1. the reaction SiBr2I2* → SiBrI2* + Br* on Si-terminated NbSi2(10-12): harmonic transition-state theory on RPBE//rev-vdW-DF2 (remark: further bonds break past the saddle; the reactant is unbound in this method, so this means little) log10(k1/s⁻¹), forward step, T = 200 °C 11.4, log10(k1/s⁻¹), forward step, T = 300 °C 11.6, log10(k1/s⁻¹), forward step, T = 400 °C 11.8
2. the reaction Mo(NH3)Cl2* → MoCl2* + NH3* on Mo/N-terminated β-Mo2N(001): harmonic transition-state theory on RPBE//rev-vdW-DF2 log10(k1/s⁻¹), forward step, T = 200 °C 5.1, log10(k1/s⁻¹), forward step, T = 300 °C 6.6, log10(k1/s⁻¹), forward step, T = 400 °C 7.7
3. CH4* → CH3* + H* on Hf/N-terminated HfN(100): harmonic transition-state theory on rev-vdW-DF2 (remark: this method missed its lab check on barriers; the program warned about an electronic state) log10(k1/s⁻¹), forward step, T = 200 °C -0.7, log10(k1/s⁻¹), forward step, T = 300 °C 1.4, log10(k1/s⁻¹), forward step, T = 400 °C 3.0, log10 of the site-normalized backward rate constant in s⁻¹ at unit coverages, 300 °C -0.9
4. COOH* decomposition to CO* + OH* on an Si-terminated MnP-type RhSi(011) slab with axes labelled so that b < a < c: harmonic transition-state theory on RPBE//rev-vdW-DF2 (remark: the saddle is mainly another motion than the bond's breaking) log10(k1/s⁻¹), forward step, T = 200 °C 4.7, log10(k1/s⁻¹), forward step, T = 300 °C 6.2, log10(k1/s⁻¹), forward step, T = 400 °C 7.3, log10 of the site-normalized backward rate constant in s⁻¹ at unit coverages, 300 °C -4.6